## a-Al2O3 with a surface OH coverage of 7.2 per nm², reaction O-H* + SiMe2(C2H4CF3)(NMe2) → O-SiMe2(C2H4CF3)* + HNMe2 (SiMe2(C2H4CF3)(NMe2) = (dimethylamino)dimethyl(3,3,3-trifluoropropyl)silane), 1.11 nm² surface unit cell, gas-phase pressure of 10 Pa
transition-state theory on r2SCAN+rVV10 results
remark: this method missed its lab check on sticking probabilities; a higher saddle may lie on the way; one patch of a glass that a learned potential made; the saddle covers only part of the step; the slab has a lower form
Arrhenius activation energy for reaction from the adsorbed state (250 °C): 0.80 eV
log10 of the first-order pre-exponential factor for reaction of the adsorbed species in s⁻¹ at 250 °C: 11.5
log10 of the surface reaction rate constant relative to the adsorbed state, k in s⁻¹, T = 250 °C: 3.7
log10(k_−1/s⁻¹) for the reverse step at 250 °C: 12.4
log10 of the reaction probability per impingement at T = 250 °C: -4.8

## first transition state in the aqueous cleavage of the Si-Si bond of SiH-Si across the dimer of a nine-atom cage cut from Si(100) and capped with H (a cluster model of silicon) by water, 3 further explicit waters, in pure water, direct path with no adduct; at this point: Si-O forms, Si-Si breaks and H transfer
ωB97M-V/SMD//B3LYP-D4 results
Wiberg bond index of the Si–Si bond to the leaving group: 0.48
q_IAO(central Si): 0.48 e
IAO-derived partial atomic charge on the Si being displaced: -0.24 e
WBI(Si–O, forming): 0.43

## C14 ScRu2, single-crystalline, (10-10) top surface, I ∥ [-12-10], specularity parameter p = 0 at all surfaces
r2SCAN + a Boltzmann size-effect model results
remark: not checked against measurements; its bulk resistivity comes from a calculation that missed its lab check
square-wire resistivity at 295 K and 5 nm linewidth: 99.1 uOhm cm
square-wire resistivity at 295 K and 10 nm linewidth: 86.1 uOhm cm
square-wire resistivity at 295 K and 20 nm linewidth: 79.9 uOhm cm

## aqueous conversion of [In(C4H5O6)(H2O)5]²⁺ (octahedral, singlet, ligand bound by 1 carboxyl O, protonated at alcohol O ×2 and carboxyl O) to [In(C4H5O6)(H2O)6]²⁺ (capped trigonal prismatic, singlet, ligand bound by 1 carboxyl O, protonated at alcohol O ×2 and carboxyl O), balanced by liquid water; ligand, in any protonation state: L-tartrate
ωB97M-V/SMD//B3LYP-D4 with no outer waters results
remark: not checked against measurements
standard-state Gibbs free energy change (25 °C): 13.3 kJ mol⁻¹

## HfO2(-111) (monoclinic, clean surface), B atom (in B2H6; bonded to 4 H, and to Hf of the surface) of reacted B2H6 (rearranged), coverage 0.76 × 10¹⁴ cm⁻²
PBEsol ΔSCF on r2SCAN+rVV10 geometries results
remark: its lab check passed, but had no case like this; other products may be lower
E_B(B 1s) (adsorbate-free surface E_vac = 0, calibrated to one experimental line): 193.79 eV

## a single Mo adatom on Co(0001) with Cr in a quarter of its top layer
RPBE results
remark: not checked against measurements; the added element's arrangement is assumed
activation energy for adatom hopping along the easiest direction: 0.494 eV

## isolated neutral Tc–Sb diatomic system, lowest state found, a positive value means Sb is the positive end of the dipole
scalar-relativistic r2SCAN results
dipole moment function μ(R) at R = 1.4 Å: 0.57 D
dipole moment function μ(R) at R = 1.5 Å: 0.77 D
dipole moment function μ(R) at R = 1.6 Å: -0.31 D
dipole moment function μ(R) at R = 1.8 Å: -1.03 D
dipole moment function μ(R) at R = 2 Å: -1.31 D
dipole moment function μ(R) at R = 2.2 Å: -2.46 D

## ion-pair process e⁻ + Ni(CO)3 → [Ni(CO)2]⁻ + [CO]⁺ + e⁻ (gas phase)
PBE0-D3(BJ)//ωB97X-D3(BJ) results
remark: not checked against measurements; the double hybrid and the other functionals disagree
0 K thermochemical limit for the reaction: 14.76 eV